Calculated properties

With LDA, we obtain for a (11-20) film of germanium telluride (GeTe) (t ≈ 8 Å, outermost Ge atoms replaced with Sn) an electron affinity of 4.24 eV.